First-principles data

With r2SCAN, we obtain for rubidium thallium plutonium fluoride (RbTl2PuF6) (#14) a volume of 21.6 Å³ per atom. Calculations on the Y-Pd-Zn compound YPd2Zn (#194) with r2SCAN yield an absorption of a small sphere in water (400 to 700 nm) of 24 μm²/μm³ and an absorption of a small sphere in water (700 to 1350 nm) of 5.3 μm²/μm³. Calculations on orthorhombic IrF6 with HSE06 yield a computed band gap of 2.98 eV. Calculations on iron cobalt germanide (Fe2Co3Ge) (#164) with r2SCAN yield a mean Bader basin volume (Fe) of 10.6 Å³, a mean Bader basin volume (Co) of 11.6 Å³ and a mean Bader basin volume (Ge) of 13.7 Å³. With r²SCAN+U+rVV10, we obtain for RbMnNpBr6 (P-31c) a sizes of spin moments (with spin-orbit coupling, Mn) of 4.57 μB and a sizes of spin moments (with spin-orbit coupling, Np) of 3.62 μB. With r²SCAN+U, we obtain for copper magnesium platinum oxide (CuMgPtO4) (#74) a net moment of 0.00 μB per atom. Calculations on SrCa3IrO6 (C2) with r2SCAN yield an elastic constant (C44) of 29.2 GPa, an elastic constant (C55) of 69.3 GPa, an elastic constant (C66) of 60.8 GPa, an elastic constant (C15) of 22.0 GPa, an elastic constant (C25) of -8.8 GPa and an elastic constant (C35) of 21.6 GPa. With r²SCAN+rVV10 shifted to the HSE06 gap, we obtain for C9H7ClF3NO4S (P-1) a refractive index at long wavelengths of 1.71, an electronic permittivity of 2.93, a refractive index at 589 nm of 1.76, a birefringence at long wavelengths of 0.356, a birefringence at 589 nm of 0.400 and a Abbe number of 21. With r²SCAN+rVV10, we obtain for VTeSe4 (C2/m) a net moment of 0.18 μB per atom. Calculations on NiFeV4O12 (C2) with r²SCAN+U yield a bulk over shear modulus of 2.26, a longitudinal sound speed of 5.49 km/s, a transverse sound speed of 2.89 km/s, a mean sound speed of 3.24 km/s, a Debye temperature of 406 K and a minimum lattice thermal conductivity of 1.1 W/(m K). Calculations on the Nb-Rh-Pd-Cu compound NbRhPdCu (#119) with r2SCAN yield a resistivity times mean free path along worst axis of 13.9 ×10⁻¹⁶ Ω m². Calculations on thallium cobalt chromium selenide (Tl2CoCr2Se6) (#12) with r2SCAN yield a plasma frequency of 1.82 eV, a rms Fermi velocity of 3.01 ×10⁵ m/s, a resistivity times mean free path of 50.5 ×10⁻¹⁶ Ω m², a lowest plasma frequency of 1.68 eV, a highest plasma frequency of 1.91 eV and a resistivity times mean free path along best axis of 45.2 ×10⁻¹⁶ Ω m².